DFT results

DD-RSH-CAM predicts that Br incorporated on the Se sublattice (BrSe) in Ge4Se3S (No. 2) (chemically ordered alloy, 2i site, 3 Ge neighbors, mean bond length 2.56 Å) has a d_min(Br–Ge), q = +1 of 2.64 Å, a Br off-site displacement, q = +1 of 0.11 Å, a d_min(Br–Ge), q = -1 of 2.63 Å and a Br off-site displacement, q = -1 of 0.06 Å.